DFT results

[DFT (LDA)] SnSSe, 2D form, 2L, θ = 180°, S atop Se (remark: doubtful): electron affinity = 5.37 eV
[DFT-PBE] WSSe, 2D form, 2L, θ = 180°, Se atop S (remark: doubtful): electron affinity = 4.67 eV